* reaction Ru(EtCp)2* → Ru(cyclo[C(CH2CH3)CCHCHCH])(EtCp)* + H* on Ru(10-15): RPBE//rev-vdW-DF2 (remark: the barrier may be too low, as DFT didn't follow the whole path; the reactant is unbound in this method, so this means little) reaction barrier measured from the adsorbed reactant 0.01 eV
* the reaction Si2H6* → SiH3SiH2* + H* on Rh(111) precovered with 6.0 Cl per nm², 1.01 nm² cell: rev-vdW-DF2 (remark: this method missed its lab check on clean surfaces' barriers; it may split as it lands; the saddle has no imaginary mode on a rigid slab; the saddle is mainly another motion than the bond's breaking) reaction barrier measured from the adsorbed reactant 0.04 eV
* reaction CH₂CO(a) → CH₂C(a) + O(a) on IrSi(011), Si termination, b < a < c axis convention: optB88-vdW//rev-vdW-DF2 (remark: the same calculation in rev-vdW-DF2 missed its lab check) reaction barrier measured from the adsorbed reactant 1.47 eV, apparent activation barrier, referenced to the gas-phase reactant -0.46 eV
* cyclo[CH₂CH₂CH₂CH₂CH₂CH]* → cyclo[CH₂CH₂CH₂CH₂CHCH]* + H* on Co(0001): r2SCAN+rVV10//rev-vdW-DF2 (remark: the same calculation in rev-vdW-DF2 missed its lab check) reaction barrier measured from the adsorbed reactant 0.27 eV
* surface reaction SiBrCl₂_ads → SiCl₂_ads + Br_ads on C54-type TiSi₂(131) terminated by both Si and Ti atoms (axis convention a < b < c): r2SCAN+rVV10//rev-vdW-DF2 (remark: the same calculation in rev-vdW-DF2 missed its lab check) reaction barrier measured from the adsorbed reactant 0.05 eV
* CH₃C(CH₃)N* → CH₃C(CH₂)N* + H* on the Al-terminated θ-CuAl₂(001) surface: optB88-vdW//rev-vdW-DF2 (remark: the same calculation in rev-vdW-DF2 missed its lab check) reaction barrier measured from the adsorbed reactant 0.98 eV
* *SiH₂F → *SiHF + *H over Ir(211): RPBE//rev-vdW-DF2 (remark: a pose with a barely broken bond is lower; the saddle is mainly another motion than the bond's breaking) reaction barrier measured from the adsorbed reactant 0.11 eV
* *CH₃CH(CH₃)OH → *CH₃CH(CH₂)OH + *H over W(110): optB88-vdW//rev-vdW-DF2 (remark: the same calculation in rev-vdW-DF2 missed its lab check) reaction barrier measured from the adsorbed reactant 0.77 eV, apparent activation barrier, referenced to the gas-phase reactant -0.32 eV
* CH₃CH₂CH₂CH₃(ads) → CH₃CH₂CH₂CH₂(ads) + H(ads) on Al₃Sc(111) with mixed Al/Sc termination: rev-vdW-DF2 (remark: this method missed its lab check) reaction barrier measured from the adsorbed reactant 1.27 eV, apparent activation barrier, referenced to the gas-phase reactant 0.84 eV
* reaction Mo((CH3)3CN)2(N(CH3)2)* → Mo((CH3)3CN)(N(CH3)2)* + (CH3)3CN* on Mo(110): RPBE//rev-vdW-DF2 (remark: the saddle has no imaginary mode on a rigid slab) reaction barrier measured from the adsorbed reactant 0.39 eV
* Al(N(CH₃)₂)Cl(ads) → Al(N(CH₃)₂)(ads) + Cl(ads) on γ-TiAl(110) (Al termination): optB88-vdW//rev-vdW-DF2 (remark: the same calculation in rev-vdW-DF2 missed its lab check; the top lies below the separated reactants or products) reaction barrier measured from the adsorbed reactant 0.83 eV
* CH₃CH(CH)CH₃(ads) → CH₃CH(C)CH₃(ads) + H(ads) on NiAl(110) with mixed Al/Ni termination: RPBE//rev-vdW-DF2 reaction barrier measured from the adsorbed reactant 0.40 eV
* surface reaction SiH₂CH₂CHCH₂_ads → CH₂CHCH₂_ads + SiH₂_ads at the Ni/Si-terminated (111) surface of NiSi: RPBE//rev-vdW-DF2 reaction barrier measured from the adsorbed reactant 1.03 eV
* the reaction CH2N* → CH2* + N* on Si-terminated NbSi2(10-12): optB88-vdW//rev-vdW-DF2 (remark: the same calculation in rev-vdW-DF2 missed its lab check; the surface itself rearranges) reaction barrier measured from the adsorbed reactant 0.89 eV
* the reaction SiClCH2CHCH2* → CH2CHCH2* + SiCl* on Si-terminated PtSi(011) (axes b < a < c): optB88-vdW//rev-vdW-DF2 (remark: the same calculation in rev-vdW-DF2 missed its lab check; the barrier may be far too high, as the path may not begin at the reactant's lowest pose) reaction barrier measured from the adsorbed reactant 0.59 eV
* surface reaction Al(C₂H₅)₃_ads → Al(C₂H₅)₂_ads + C₂H₅_ads at the Al/Rh-terminated (110) surface of RhAl: r2SCAN+rVV10//rev-vdW-DF2 (remark: the same calculation in rev-vdW-DF2 missed its lab check) reaction barrier measured from the adsorbed reactant 0.14 eV, apparent activation barrier, referenced to the gas-phase reactant -1.84 eV
* scission of surface-bound OC(O)C(O)CC(O)O into surface-bound CC(O)C(O)O and CO₂ on Cu(111): rev-vdW-DF2 (remark: this method missed its lab check) reaction barrier measured from the adsorbed reactant 0.71 eV
* surface reaction Co(CH₂CHCH₂)(CO)₃_ads → Co(CO)₃_ads + CH₂CHCH₂_ads at the Co/Si-terminated (100) surface of CoSi: r2SCAN+rVV10//rev-vdW-DF2 (remark: the same calculation in rev-vdW-DF2 missed its lab check; the energy of spin polarization is rev-vdW-DF2's; the slab's lower magnetic state isn't used) reaction barrier measured from the adsorbed reactant 1.34 eV
* the reaction BO* → B* + O* on Si-terminated NiSi2(111): rev-vdW-DF2 (remark: this method missed its lab check) reaction barrier measured from the adsorbed reactant 2.23 eV
* Al(C₂H₅)F(a) → AlF(a) + C₂H₅(a) at the Al-terminated RuAl(100) surface: r2SCAN+rVV10//rev-vdW-DF2 (remark: the same calculation in rev-vdW-DF2 missed its lab check) reaction barrier measured from the adsorbed reactant 0.90 eV
* surface decomposition of CCHC* to CCC* + H* on the Al termination of Al₃Ta(110): RPBE//rev-vdW-DF2 reaction barrier measured from the adsorbed reactant 1.47 eV
* surface decomposition of SiCl₂F* to SiCl₂* + F* on the Si termination of TaSi₂(10-12): r2SCAN+rVV10//rev-vdW-DF2 (remark: the same calculation in rev-vdW-DF2 missed its lab check; the saddle has no imaginary mode on a rigid slab; the top lies below the separated reactants or products) reaction barrier measured from the adsorbed reactant 0.24 eV
* surface decomposition of CNH₂* to CNH* + H* on the Si termination of Mo₃Si(110): RPBE//rev-vdW-DF2 reaction barrier measured from the adsorbed reactant 1.13 eV
* the reaction CH3OH* → CH3O* + H* on Si-terminated Mo5Si3(110): r2SCAN+rVV10//rev-vdW-DF2 (remark: the same calculation in rev-vdW-DF2 missed its lab check) reaction barrier measured from the adsorbed reactant 0.49 eV, apparent activation barrier, referenced to the gas-phase reactant -0.28 eV